Computed values

At the r2SCAN level, BaLaCu2O5 (P4/mmm) shows a bulk over shear modulus of 2.07, a longitudinal sound speed of 5.77 km/s, a transverse sound speed of 3.13 km/s, a mean sound speed of 3.49 km/s, a Debye temperature of 440 K and a minimum lattice thermal conductivity of 1.2 W/(m K).